DFT results

According to DD-PBE0 on HSE06 geometries, the F_i–F_i pair in IGZO (P2/m, No. 10) (Ga and Zn ordered in rows, charge -1, spin 1/2, about Cs symmetry, nucleus: In with 6 O at 2.14 to 2.24 Å, 3.12 Å from the atom with the most spin) (remark: this charge is never the stable one; the sign means little, as η is near 1) has a quadrupolar coupling constant CQ of ¹¹⁵In of 170 MHz.